DFT results

Task: estimate the HSE06 (partly with r2SCAN force constants) + T-matrix and Boltzmann transport result for Sb_Ga in GaN (charge +2, defect conc. 1E20 cm-3, w/o free-carrier scattering) (remark: the same calculation in r2SCAN missed its lab check on dopants that give free carriers; the defect's scattering is probably a little low).
Answer: mean phonon-defect scattering rate τ⁻¹ at 1 THz from the force-constant perturbation V_K alone 0.0074 ns⁻¹, mean phonon-defect scattering rate τ⁻¹ at 1.5 THz from the force-constant perturbation V_K alone 0.047 ns⁻¹, mean phonon-defect scattering rate τ⁻¹ at 2 THz from the force-constant perturbation V_K alone 0.18 ns⁻¹, mean phonon-defect scattering rate τ⁻¹ at 3 THz from the force-constant perturbation V_K alone 1.2 ns⁻¹, mean phonon-defect scattering rate τ⁻¹ at 4 THz from the force-constant perturbation V_K alone 6.7 ns⁻¹ and mean phonon-defect scattering rate τ⁻¹ at 6 THz from the force-constant perturbation V_K alone 29 ns⁻¹

Q: What does transition-state theory on PBEsol with r2SCAN+rVV10's prefactor give for one Ir adatom on the Cu(100) surface biaxially compressed by 1.5% (remark: not checked against measurements; the prefactor is assumed, and may be tenfold off)?
A: The site-exchange rate per path with a top-layer atom, 25 °C is 0.0070 s⁻¹, the site-exchange rate per path with a top-layer atom, 100 °C is 6.1 s⁻¹, the site-exchange rate per path with a top-layer atom, 250 °C is 14000 s⁻¹ and the site-exchange rate per path with a top-layer atom, 400 °C is 990000 s⁻¹.

Task: estimate the rev-vdW-DF2 result for CHCC adsorbed on Co(0001).
Answer: d_min(C–Co), adsorbate C to surface Co 1.84 Å, d_max(C-C) within the adsorbate 1.39 Å and C–H bond distance in the adsorbate 1.10 Å

Task: estimate the RPBE on rescaled r2SCAN geometries result for interstitial B in NiAl (Pm-3m) (under 1 bar each of B2H6 and H2, if no compound forms) (remark: not checked against measurements).
Answer: log₁₀ c_eq (dissolved B atoms per host atom, T = 100 °C) -29.6, log₁₀ c_eq (dissolved B atoms per host atom, T = 400 °C) -14.1 and log₁₀ c_eq (dissolved B atoms per host atom, T = 800 °C) -6.8